DFT results

crystal	space group	method	result
Sr3Cu2Si3	Cmcm	r²SCAN	nearest neighbours (Si–Si) 2.34 Å; nearest neighbours (Cu–Si) 2.42 Å; nearest neighbours (Sr–Cu) 3.12 Å
C10H18P2Pb	C2/c	r2SCAN+rVV10	nearest neighbours (C–H) 1.09 Å; nearest neighbours (C–C) 1.51 Å; nearest neighbours (C–P) 1.80 Å; nearest neighbours (Pb–C) 2.55 Å
BaFe2GeN2	P21/m	r²SCAN	nearest neighbours (Fe–N) 1.73 Å; nearest neighbours (Fe–Ge) 2.40 Å; nearest neighbours (Ba–N) 2.80 Å
C17H13ClCuN4O4	P-1	r2SCAN+rVV10	nearest neighbours (N–H) 1.03 Å; nearest neighbours (C–H) 1.08 Å; nearest neighbours (O–N) 1.23 Å; nearest neighbours (C–O) 1.26 Å; nearest neighbours (C–N) 1.34 Å; nearest neighbours (C–C) 1.37 Å
C13H15FN2O2	C2/c	r2SCAN+rVV10	nearest neighbours (H–O) 0.98 Å; nearest neighbours (H–N) 1.02 Å; nearest neighbours (C–H) 1.08 Å; nearest neighbours (C–N) 1.32 Å; nearest neighbours (C–C) 1.37 Å; nearest neighbours (H–F) 1.59 Å
LiZrCl4	P2/m	r2SCAN+rVV10	nearest neighbours (Li–Cl) 2.48 Å; nearest neighbours (Zr–Cl) 2.49 Å
Zr6RhAu5	C2/m	r²SCAN	nearest neighbours (Zr–Rh) 2.82 Å; nearest neighbours (Zr–Au) 2.87 Å
La2TiPd3Ge4	P-4m2	r²SCAN	nearest neighbours (Pd–Ge) 2.53 Å; nearest neighbours (Ti–Ge) 2.61 Å; nearest neighbours (La–Pd) 3.28 Å
Rb2HfBr5F	I4mm	r2SCAN+rVV10	nearest neighbours (Hf–F) 1.93 Å; nearest neighbours (Hf–Br) 2.62 Å; nearest neighbours (Rb–Br) 3.67 Å
Ce2CI2	R-3m	r2SCAN+rVV10	nearest neighbours (Ce–C) 2.68 Å; nearest neighbours (Ce–I) 3.22 Å
Hf6NbBi2	P-62m	r²SCAN	nearest neighbours (Hf–Nb) 2.71 Å; nearest neighbours (Hf–Bi) 3.03 Å
LaY2Ru	Pnma	r²SCAN	nearest neighbours (La–Ru) 2.50 Å; nearest neighbours (Y–Ru) 2.92 Å
RbTlCoBr4	P21/m	r2SCAN+U+rVV10	nearest neighbours (Co–Br) 2.40 Å; nearest neighbours (Tl–Br) 3.31 Å; nearest neighbours (Rb–Br) 3.34 Å
NbNi2Zn3	P4/mmm	r²SCAN	nearest neighbours (Ni–Zn) 2.46 Å; nearest neighbours (Nb–Zn) 2.80 Å
Gd2UN4	Pbam	r²SCAN	nearest neighbours (U–N) 2.06 Å; nearest neighbours (Gd–N) 2.35 Å
BaSc2O(BO3)2	R32	r²SCAN	nearest neighbours (B–O) 1.37 Å; nearest neighbours (Sc–O) 1.89 Å; nearest neighbours (Ba–O) 2.76 Å
YIn2CrS6	R3	r²SCAN	nearest neighbours (Cr–S) 2.41 Å; nearest neighbours (In–S) 2.55 Å; nearest neighbours (Y–S) 2.69 Å
CsCdInI4	P21/m	r2SCAN+rVV10	nearest neighbours (Cd–I) 2.76 Å; nearest neighbours (In–I) 3.33 Å; nearest neighbours (Cs–I) 3.77 Å
C14H16N2S2	P21/c	r2SCAN+rVV10	nearest neighbours (C–H) 1.08 Å; nearest neighbours (C–N) 1.28 Å; nearest neighbours (C–C) 1.36 Å; nearest neighbours (C–S) 1.71 Å
CaSn2Sb2	R-3m	r2SCAN+rVV10	nearest neighbours (Sn–Sb) 2.95 Å; nearest neighbours (Ca–Sb) 3.21 Å
Sc5IrPd4	P4/mmm	r²SCAN	nearest neighbours (Sc–Ir) 2.80 Å; nearest neighbours (Sc–Pd) 2.84 Å
Ca2YSnN	P4/mmm	r²SCAN	nearest neighbours (Y–N) 2.41 Å; nearest neighbours (Ca–N) 2.42 Å; nearest neighbours (Ca–Sn) 3.41 Å
Li2DyIO6	R-3	r²SCAN	nearest neighbours (I–O) 1.88 Å; nearest neighbours (Li–O) 1.96 Å; nearest neighbours (Dy–O) 2.26 Å
C10H16CoO10	P-1	r2SCAN+U+rVV10	nearest neighbours (H–O) 0.98 Å; nearest neighbours (H–C) 1.08 Å; nearest neighbours (C–O) 1.25 Å; nearest neighbours (Co–O) 2.06 Å